Computed values

[r²SCAN, from the optical spectrum] Nb3GeC [#63]: plasma energy of the free electrons = 3.51 eV
[r²SCAN] NaPt2In [I4/mmm]: energy of formation = -0.42 eV/atom
[anisotropic Eliashberg theory in PBEsol] Al2Ca3Si4 [#164]: superconducting temperature by anisotropic Eliashberg theory = 3.3 K
[r²SCAN+rVV10] BeSbBr4 [#112]: energy of formation = -0.81 eV/atom